| Compound | Functional | Remark | Reaction energy (each species adsorbed separately) [eV] |
|---|---|---|---|
| SiH2Br_ads → SiH2_ads + Br_ads on silicon-terminated TaSi2(10-12) | RPBE//rev-vdW-DF2 | not checked against measurements | -0.40 |
| *CH3CH2OH → *CH2CH2OH + *H over W(110) | RPBE//rev-vdW-DF2 | not checked against measurements | -0.26 |